DFT results

We ran HSE06 on r2SCAN geometries on an O atom (bonded to 3 Ga; 3.29 Å from the defect) at an O vacancy (charge 0; the missing O was bonded to 1 In, 2 Ga and 1 Zn; nearest metals Ga at 1.5 Å, Ga at 1.7 Å, Zn at 2.2 Å, In at 2.4 Å and Ga at 3.5 Å) in amorphous form of InGaZnO4 (remark: such values missed their lab check; a learned potential made the glass) and found that its C_Q(¹⁷O) is 5.69 MHz.